Computed values

| Formula | System | Functional | Remark | Result |
|---|---|---|---|---|
| Ni(tmeda)Cl2 adsorbed on Al/Ni-terminated NiAl(110) precovered with 5.5 C2H5 per nm² | 1.64 nm² cell, tmeda: tetramethylethylenediamine | optB88-vdW//rev-vdW-DF2 | the same calculation in rev-vdW-DF2 missed its lab check on clean surfaces; the layer has a lower arrangement that the search missed; the search may have missed a lower arrangement of the layer | surface binding energy of the adsorbate, Eb (negative if bound) -1.24 eV; change in E_ads with respect to the pristine surface (positive = less strongly bound) 0.53 eV |
| Co(CO)3(NO) on Si-terminated CoSi2(111) with 5.4 preadsorbed CH3 per nm² | slab cell with a surface area of 1.12 nm² | RPBE//rev-vdW-DF2 | the same calculation in rev-vdW-DF2 missed its lab check on clean surfaces; the surface itself rearranges | surface binding energy of the adsorbate, Eb (negative if bound) 0.68 eV |
| NH3 on Cp-precovered Ir(211) (1.6 Cp/nm²) | slab cell with a surface area of 1.82 nm² | RPBE//rev-vdW-DF2 | the same calculation in rev-vdW-DF2 missed its lab check on clean surfaces | surface binding energy of the adsorbate, Eb (negative if bound) -0.65 eV |
| Al(CH3)3* on Al/Ru-terminated RuAl(110) | - | RPBE//rev-vdW-DF2 | the same calculation in rev-vdW-DF2 missed its lab check | surface binding energy of the adsorbate, Eb (negative if bound) -0.73 eV; formation energy, ΔE_form, using solid Al, CH4 gas and H2 gas as references 1.38 eV |
| Ti(N(CH3)2)2Cl2 adsorbed on Al-terminated Al3Ti(110) precovered with 8.6 C per nm² | 1.4 nm² cell | r2SCAN+rVV10//rev-vdW-DF2 | the same calculation in rev-vdW-DF2 missed its lab check on clean surfaces; the surface itself rearranges; the layer rearranges into a lower form than its reference; it may split as it lands; the layer has a lower arrangement that the search missed; may include a further rebuilding of the surface | surface binding energy of the adsorbate, Eb (negative if bound) -4.04 eV; change in E_ads with respect to the pristine surface (positive = less strongly bound) -1.74 eV |
| HI adsorbate on a tetragonal WSi2(112) slab with Si termination and a pre-existing F adlayer of 14.5 atoms nm⁻² | slab cell with a surface area of 1.24 nm² | optB88-vdW//rev-vdW-DF2 | the same calculation in rev-vdW-DF2 missed its lab check on clean surfaces; the surface itself rearranges; the layer rearranges into a lower form than its reference; the layer has a lower arrangement that the search missed; may include a further rebuilding of the surface | surface binding energy of the adsorbate, Eb (negative if bound) -0.32 eV |
| atomic Cl adsorbed on Al/Rh-terminated RhAl(110) precovered with 7.9 CH per nm² | 1.01 nm² cell | RPBE//rev-vdW-DF2 | the same calculation in rev-vdW-DF2 missed its lab check on clean surfaces; the surface itself rearranges; the search may have missed a lower arrangement of the layer | surface binding energy of the adsorbate, Eb (negative if bound) -3.27 eV; change in E_ads with respect to the pristine surface (positive = less strongly bound) -0.27 eV |
| O2 on Rh(100) | - | rev-vdW-DF2 | this method missed its lab check | surface binding energy of the adsorbate, Eb (negative if bound) -1.94 eV; formation energy relative to H2O(g) and H2(g) 2.91 eV |
| SiMe3(NMe2) adsorbed on hydroxylated tetragonal SrTiO3(001), SrO-ended, with 3.3 OH that bridge two Sr and 3.3 lattice OH per nm² | molecularly adsorbed at 0.83 per nm² | rev-vdW-DF2//r2SCAN+rVV10 | not checked against measurements; the real surface's reconstruction is left out; the surface is metastable, as it has a lower form; a bond of the surface opens | adsorption energy, negative when adsorption is favourable -0.66 eV |
| Sn(NMe2)4 adsorbed on bare β-Si3N4(0001) | coverage 0.67 per nm², intact | RPBE-D3//r2SCAN+rVV10 | not checked against measurements; the surface is metastable, as it has a lower form | adsorption energy, negative when adsorption is favourable -4.94 eV |
| Si2Cl6/Ge(100)-(2×1)-H (one H bonded to each dimer atom) | molecularly adsorbed at 0.78 per nm² | ωB97M-V//r2SCAN+rVV10 | not checked against measurements | adsorption energy, negative when adsorption is favourable -0.67 eV |
| EtSH adsorbed on GaN(10-10), with one OH on each top Ga and one H on each top N | molecularly adsorbed at 1.01 per nm² | ωB97M-V//r2SCAN+rVV10 | not checked against measurements | adsorption energy, negative when adsorption is favourable -0.53 eV |
| MoO2F2 on CO-precovered Mo(110) (10.7 CO/nm²) | slab cell with a surface area of 1.12 nm² | optB88-vdW//rev-vdW-DF2 | the same calculation in rev-vdW-DF2 missed its lab check on clean surfaces | surface binding energy of the adsorbate, Eb (negative if bound) -2.21 eV |
| adsorbed MoO2Br2 on Si-terminated Mo3Si(110) carrying 16.3 pre-adsorbed O per nm² | slab cell with a surface area of 1.35 nm² | optB88-vdW//rev-vdW-DF2 | the same calculation in rev-vdW-DF2 missed its lab check on clean surfaces; the surface itself rearranges; the layer rearranges into a lower form than its reference; it may split as it lands; the layer has a lower arrangement that the search missed; the search may have missed a lower arrangement of the layer; may include a further rebuilding of the surface | surface binding energy of the adsorbate, Eb (negative if bound) -2.84 eV |
| dicobalt hexacarbonyl tert-butylacetylene adsorbed on bare Cu2O(111) | molecularly adsorbed at 0.81 per nm² | ωB97M-V//r2SCAN+rVV10 | not checked against measurements; partly dissociated, with a bond stretched by over 18%; the surface is metastable, as it has a lower form; a bond of the surface opens | adsorption energy, negative when adsorption is favourable -0.79 eV |
| Si3H8 adsorbate on a tetragonal MoSi2(112) slab with Si termination and a pre-existing Cl adlayer of 8.1 atoms nm⁻² | slab cell with a surface area of 1.24 nm² | RPBE//rev-vdW-DF2 | the same calculation in rev-vdW-DF2 missed its lab check on clean surfaces; the surface itself rearranges; the layer has a lower arrangement that the search missed; may include a further rebuilding of the surface | surface binding energy of the adsorbate, Eb (negative if bound) 0.48 eV; change in E_ads with respect to the pristine surface (positive = less strongly bound) 0.21 eV |
| C2H6 on Si(111) terminated by one Cl atom per surface Si atom | molecularly adsorbed at 0.87 per nm² | rev-vdW-DF2//r2SCAN+rVV10 | not checked against measurements | adsorption energy, negative when adsorption is favourable -0.15 eV |
| Ru(PhEt)(chd) adsorbed on Ru(10-15) precovered with 5.9 NH per nm² | 1.69 nm² cell, PhEt: ethylbenzene, chd: 1,3-cyclohexadiene | optB88-vdW//rev-vdW-DF2 | the same calculation in rev-vdW-DF2 missed its lab check on clean surfaces; a bond is so stretched that an adsorbate may be little more than its pieces; the layer rearranges into a higher form than its reference, and a lower one may exist; an adsorbate's ring lies on the surface, and has nearly left its metal; it may split as it lands; the search may have missed a lower arrangement of the layer | surface binding energy of the adsorbate, Eb (negative if bound) -2.87 eV |
| BF3 adsorbed on bare In0.5Ga0.5As(110) | coverage 0.69 per nm², intact | HSE06-D3//r2SCAN+rVV10 | the same calculation in r2SCAN+rVV10 missed its lab check; the alloy is an ordered stand-in | adsorption energy, negative when adsorption is favourable -0.55 eV |
| BF3 on the bare AlN(10-10) surface | molecularly adsorbed at 1.08 per nm² | HSE06-D3//r2SCAN+rVV10 | not checked against measurements; at best metastable, as a reacted form is lower in r2SCAN+rVV10; a bond of the surface opens | adsorption energy, negative when adsorption is favourable -0.41 eV |
| acetic acid adsorbed on hydroxylated monoclinic ZrO2(001), with 7.5 bridging OH per nm² | molecularly adsorbed at 0.93 per nm² | r2SCAN+rVV10 | not checked against measurements; at best metastable, as a reacted form is lower in r2SCAN+rVV10 | adsorption energy, negative when adsorption is favourable -1.35 eV |
| Al(C2H5)Cl2 adsorbate on D0₂₃-type ZrAl3(110), Al termination | - | r2SCAN+rVV10//rev-vdW-DF2 | the same calculation in rev-vdW-DF2 missed its lab check | surface binding energy of the adsorbate, Eb (negative if bound) -2.11 eV; ΔE_form (ref. Al(s), CH4(g), HCl(g), H2(g)) -2.78 eV |
| aniline adsorbed on chlorinated α-Al2O3(0001), with 5.1 terminal Cl and 5.1 bridging OH per nm² | coverage 0.73 per nm², intact | RPBE-D3//r2SCAN+rVV10 | not checked against measurements; distant slab atoms move, so it may depend on the cell's size; at best metastable, as a reacted form is lower in r2SCAN+rVV10 | adsorption energy, negative when adsorption is favourable -0.74 eV |
| O2 adsorbed on fluorinated wurtzite ZnO(0001), with 5.6 bridging F per nm² | molecularly adsorbed at 0.92 per nm² | HSE06-D3//r2SCAN+rVV10 | not checked against measurements; the slab has an unscreened polarization field | adsorption energy, negative when adsorption is favourable -0.13 eV |